r2SCAN, intrinsic part, bands filled at 300 K gives LiPtH (lithium platinum hydride) in P-6m2 a r2SCAN spin Hall conductivity with spin polarization parallel to the spin current of 426 ħ/e S/cm and a spin Hall conductivity (r2SCAN) of 151 ħ/e S/cm. r2SCAN predicts that the (011) surface of Pb2SnGeTe4 in P1 has a γ_surf of 0.24 J m-2. r2SCAN predicts that ReIrSi3 (rhenium iridium silicide) in Pbcn has a net spin moment of 0.00 μB/atom. r2SCAN gives As2 Hg1 Mo1 Se2 in P3m1 an ε∞ (r2SCAN) of 14.15. r2SCAN+rVV10 predicts that Br1 Ca1 Ge1 S1 in P-3m1 has a ρ of 3.46 g/cc, an energy above the convex hull of competing phases of 23 meV atom⁻¹ and a cohesive energy of the solid of 4.25 eV/atom. r2SCAN gives As6 Ca1 Si4 Zn2 in P3 an E_f of -0.14 eV/atom. r2SCAN gives Br1 I1 Zr1 in Pnnm an E_f of -1.24 eV/atom. HSEsol gives wurtzite CdSe in P63mc an electronic dielectric constant of 6.13, a lowest zone-centre optical mode frequency of 36 cm⁻¹ and a maximum phonon frequency ω_max at Γ (with NAC) of 210 cm⁻¹. As measured, it has an electronic permittivity of 6.1 (wurtzite, directional average). r2SCAN with the coupling to phonons predicts that Li2MgMo6CN8 in R3m has an electronic specific heat coefficient γ calculated with r2SCAN of 8.31 mJ/(mol K²). HSE06, on the structure from r2SCAN, of the electrons alone, at long wavelengths predicts that CaO2 (calcium oxide) in I4/mmm has a birefringence Δn calculated with HSE06 of 0.072 and a n_HSE06 of 1.737. Experiment gives CaO2 (I4/mmm) a refractive index of 1.895 (tetragonal, at 589 nm). r2SCAN with independent particles and HSE06's gap, at 589 nm gives La2Ti4O11 (lanthanum titanium oxide) in P21 (gap: HSE06, wavelength: 589, thickness: 500) an index of refraction at λ = 589 nm (if hν is below the direct bandgap) of 2.43 and a refractive-index anisotropy Δn at 589 nm (when below the direct energy gap) of 0.148. r2SCAN predicts that the (111) surface of MgFe2As2 in P2/c has a γ_surf of 0.62 J m-2. r2SCAN+rVV10 gives Sr2AuO3 (strontium gold oxide) in C2/m a calculated energy band gap of 1.45 eV. r2SCAN+rVV10 predicts that Ac8Sn4O3 in Pmm2 has a net spin moment of 0.00 μB/atom. Boltzmann equation in PET-MAD, on a structure that the potential relaxed and DFT didn't predicts that GaAlO3 (gallium aluminum oxide) in R-3 (temperature: 300) has a relative coherence contribution to the lattice thermal conductivity at room temperature (BTE, machine-learned potential) of 3.13 %, a relative weight of the four-phonon channel in the scattering of phonons that carry heat, from MLIP-based Boltzmann transport at room temperature of 3.6 %, a cutoff MFP giving half of the total lattice thermal conductivity at room temperature by the BTE with a machine-learned force field of 51.7 nm, a lattice thermal conductivity along the a axis at room temperature from the Boltzmann transport equation with a machine learning interatomic potential of 14.37 W/(m K), a BTE-calculated LTC along the b axis at room temperature using a machine-learning force field (MLFF) of 14.37 W/(m K) and a c-axis lattice thermal conductivity at room temperature from the Boltzmann transport equation with a machine-learned potential of 16.75 W/(m K). r2SCAN gives K4 La4 S11 Se1 Tl8 in Pm an ε∞ (r2SCAN) of 5.76. PBEsol predicts that the (100) L12 PdCu3 surface has a γ_surf of 1.87 J m-2. r2SCAN predicts that Ni3GaGe2 (nickel gallium germanide) in P6/mmm has a volume per atom of 13.8 Å3/atom. Boltzmann equation in the hybrid HSE06 gives Al1 As2 Li1 Si7 in P63mc (temperature: 300) a mean relative phonon linewidth at room temperature (HSE06) of 0.6 % and a coherence fraction κC/κL at room temperature (HSE06, BTE) of 0.59 %. PBEsol predicts that a (10-11) slab of Ti4SnC3 (titanium tin carbide) in P63/mmc has a γ_surf of 2.21 J m-2. the bands' velocities (r2SCAN, with PBEsol's spin-orbit correction) predicts that Sc1 Se4 Te1 in C2/m has a plasma frequency ωp (r²SCAN, with any spin-orbit correction) of 2.30 eV. Boltzmann equation in PET-OMat, on a structure that the potential relaxed and DFT didn't gives NiO in Fm-3m (temperature: 300) (remark: without scattering by spins) a BTE-calculated LTC along the b axis at room temperature using a machine-learning force field (MLFF) of 32.55 W/(m K) and a c-axis lattice thermal conductivity at room temperature from the Boltzmann transport equation with a machine-learned potential of 32.55 W/(m K). In experiments on it, the thermal conductivity is 20 W/(m K) (ceramic, 300 K, 11.5% porosity). r2SCAN predicts that intermetallic ZrCu6Ga6 in Immm has a calculated energy band gap of 0.00 eV. r2SCAN gives scheelite-type NaReO4 (gap: HSE06, wavelength: 470, thickness: 500) a calculated Kane energy at the minimum direct band gap of 0.00 eV.